Simulation summary

* one Ga atom on free-standing pristine monolayer 1T-PtSe2, where it lands: r2SCAN+rVV10 q_Bader(Ga) 0.56 e, minimum Ga–Se distance 2.67 Å, minimum Ga–Pt distance 3.05 Å
* diamond cubic Si in Fd-3m, Sb on Si's site next to interstitial Si, charge 0, spin 1/2, about Cs symmetry, nucleus: Si with 3 Si at 2.30 to 2.34 Å and 1 Sb at 2.45 Å, part of the defect, 2.45 Å from the atom with the most spin: PBEsol on HSE06 geometries spin density integrated over the atom's Voronoi cell 0.011 electrons
* gallium monoarsenide (GaAs) in No. 216, vacant Ga site at the As-core 30° Shockley partial dislocation, Burgers vector 1/6⟨112⟩, line along ⟨110⟩, glide plane (111), core structure: glide set, with its core atoms paired along the line, one defect per 16.0 Å of line: HSE06 on r2SCAN geometries (remark: not checked against measurements; includes the potential of a charged line, which depends on the cell) charge transition level ε(+1/-1) at the dislocation core, relative to the bulk VBM 0.50 eV, charge transition level ε(-1/-2) at the dislocation core, relative to the bulk VBM 0.53 eV, charge transition level ε(-2/-3) at the dislocation core, relative to the bulk VBM 0.81 eV
* bilayer of α-In2Se3-type In2S3 (fourfold side up) on α-In2Se3-type In2S3 (fourfold side down) sliding from AbBcA BaCcB to AbBcA CbAaC stacking, stacking written from the bottom layer up, anion sites capitalized: r2SCAN+rVV10 (remark: not checked against measurements; a layer's own planes slip at some shifts, so it may keep its form only by symmetry; a change to the β form may be easier than sliding) sliding energy barrier 21.46 meV per unit cell, area-normalised energy barrier to interlayer sliding 1.657 meV Å⁻²
* bare (110) face of tungsten, MoCl5 adsorbed on a full inhibitor layer of diethyl disulfide (bound by Et2S2 → 2 C2H5S*; 2.7 per nm²), simulation cell cross-section 1.48 nm²: transition-state theory on rev-vdW-DF2//r2SCAN+rVV10 (remark: not checked against measurements; the inhibitors move aside, over an unknown barrier; with estimated vibrations) molecular desorption activation energy from the local Arrhenius slope at 400 °C 3.56 eV, 250 °C rate constant for desorption as the intact molecule, as log10(k/s⁻¹) -15.6, 400 °C rate constant for desorption as the intact molecule, as log10(k/s⁻¹) -8.0, 550 °C rate constant for desorption as the intact molecule, as log10(k/s⁻¹) -3.1
* non-crystalline InGaZnO4, O atom (neighbours Zn at 1.98 Å (which has 4 O), In at 2.08 Å (5 O), In at 2.13 Å (4 O), Ga at 2.32 Å (4 O); 2.23 Å from the defect) at an O vacancy (charge 0; the missing O was bonded to 1 In, 2 Ga and 1 Zn; nearest metals Ga at 1.5 Å, Ga at 1.7 Å, Zn at 2.2 Å, In at 2.4 Å and Ga at 3.5 Å): LAK with a full core hole on r2SCAN geometries (remark: such values missed their lab check; a learned potential made the glass) change in oxygen K-edge X-ray absorption onset energy from that of the same atom without the defect -0.15 eV, shift in the center of gravity of the O K-edge absorption relative to the same atom without the defect -0.14 eV
* bare (0001) face of ruthenium, reaction Hf(OtBu)4 → Hf(OtBu)3* + OtBu* (Hf(OtBu)4 = tetrakis(tert-butoxo)hafnium) at a full inhibitor layer of butanethiol (bound by BuSH → C4H9S* + ½ H2; 5.7 per nm²), simulation cell cross-section 1.57 nm²: r2SCAN+rVV10 (remark: not checked against measurements; a surface atom is drawn up, over an unknown barrier; from a constrained structure, not a true saddle) transition-state energy referenced to the reactants at infinite separation 8.72 eV, transition-state energy relative to the adsorbed state 9.50 eV, ΔE_TS = E_TS(with inhibitor) − E_TS(without inhibitor), best site on each surface 11.16 eV
* cobalt disilicide (CoSi2) in No. 225, freestanding [110]-oriented nanowire, 0.46 nm in diameter,, 5-atom Co2Si3 repeat unit, axial transport at 300 K: RPBE on rescaled r2SCAN geometries (remark: not checked against measurements; functionals differ widely on its moments) ballistic conductance at E − E_F = -0.2 eV 3.75 G₀, ballistic conductance at E − E_F = -0.1 eV 3.54 G₀, ballistic conductance at E − E_F = +0.1 eV 2.00 G₀, ballistic conductance at E − E_F = +0.2 eV 2.52 G₀
* Mo(s) formation from Mo(CH2CHCHCH2)3(g) and 6 HCHO(g) with 6 C2H2(g), 6 CO(g) and 9 H2(g) as by-products: optB88-vdW//rev-vdW-DF2 (remark: this method missed its lab check, putting depositions too far uphill) ΔE_el for the reaction 15.01 eV, ΔG_rxn (200 °C, each gas at 1 bar) 3.32 eV, ΔG_rxn (300 °C, each gas at 1 bar) 1.32 eV, ΔG_rxn (400 °C, each gas at 1 bar) -0.70 eV
* amorphous multicomponent oxide with In, Ga and Zn cations in a mole ratio of 1:3:2, O atom (bonded to 2 Ga and 1 Zn; 3.28 Å from the defect) at an O vacancy (charge +2; the missing O was bonded to 2 In and 2 Zn; nearest metals In at 2.0 Å, In at 2.2 Å, Zn at 2.7 Å, Zn at 3.2 Å and Zn at 3.7 Å): r²SCAN (remark: such values missed their lab check; a learned potential made the glass) ¹⁷O quadrupole coupling constant (C_Q) 5.94 MHz, asymmetry η_Q of the quadrupole coupling tensor 0.37
* an O vacancy near the interface of monoclinic HfO2(001) on amorphous SiO2, 0.6 Å into the amorphous SiO2 from interface 2, at a site bonded to 1 Hf + 1 Si: HSE (remark: one site in one model; a metastable level; not converged with the cell's size; this method missed its lab check; includes rebonding) VBM-referenced vertical level of monoclinic HfO2, charge +1 to +2 0.50 eV, E(q = +2, geometry of q = +1) − E(q = +2, relaxed geometry) 3.54 eV, mass-weighted atomic displacement on charge capture or emission, ΔQ (+2/+1) 12.6 amu^½ Å
* zirconium disilicide (ZrSi2) in No. 63, off-center Pt_Zr: RPBE (remark: not checked against measurements) relative formation energy of Pt (most stable site = 0) under extreme Zr-rich conditions, at which a native defect forms at no energy cost 3.81 eV, relative formation energy of Pt (most stable site = 0) under extreme Si-rich conditions, at which a native defect forms at no energy cost 0.00 eV, formation energy relative to the most stable Pt site, at the midpoint of the chemical potential range 1.59 eV